Computed values

Rb3Pt4Tl2In in Cmmm by DFT (r2SCAN) => net magnetic moment μ 0.00 μ_B/atom